DFT results

Formula	Symmetry	Theory	Remark	Result
La6Zn3Cd	Amm2	r2SCAN	-	theoretical density 6.421 g cm⁻³; average nearest-neighbor distance 3.238 angstrom; lattice constant a 5.449 angstrom; lattice constant b 5.449 angstrom; cell length c 19.89 angstrom; mean bond length at the Zn site for 8-fold coordination 3.256 angstrom
Ca<sub>2</sub>MoSeO<sub>8</sub>	I-4	HSE06	doubtful: it includes the strain energy of another functional's geometry	formation energy referenced to the I41/a phases of CaMoO<sub>4</sub> and CaSeO<sub>4</sub> -1.845 meV/atom